Simulation summary

## water-solvated [HfF3(OH)(H2O)2] complex, octahedral structure, 2S + 1 = 1
ωB97M-V/SMD//B3LYP-D4 with no outer waters results
lowest Hf–F WBI: 0.62
largest Hf–F Wiberg bond order: 0.69
Hf-OH bond order (Wiberg): 0.84
Hf–OH2 Wiberg bond index: 0.33